DFT results

Task: estimate the HSE06 result for Tc substituting for Si (Tc_Si) in 4H-silicon carbide (4H polytype, charge 0, spin 1/2, on the quasi-cubic site of Si, about C1 symmetry, nucleus: C with 3 Si at 1.87 to 1.88 Å and 1 Tc at 2.04 Å, 2.04 Å from the atom with the most spin).
Answer: isotropic ¹³C hyperfine coupling a -14.3 MHz, axial ¹³C hyperfine coupling b (A∥ = a + 2b) 1.72 MHz, net spin on the atom (in its Voronoi cell) 0.010 electrons, net s spin on the atom (in its PAW sphere) -0.002 electrons and net p spin on the atom (in its PAW sphere) -0.005 electrons

Q: What does HSE06 give for Hg on C's site in C (space group Fd-3m) (charge 0, spin 1, about C2v symmetry, nucleus: C with 4 C at 1.53 to 1.58 Å, 3.8 Å from the atom with the most spin, mean of 2 alike)?
A: The isotropic ¹³C hyperfine coupling a is 6.17 MHz, the axial ¹³C hyperfine coupling b (A∥ = a + 2b) is 0.58 MHz, the net spin on the atom (in its Voronoi cell) is 0.010 electrons, the net s spin on the atom (in its PAW sphere) is 0.002 electrons and the net p spin on the atom (in its PAW sphere) is 0.005 electrons.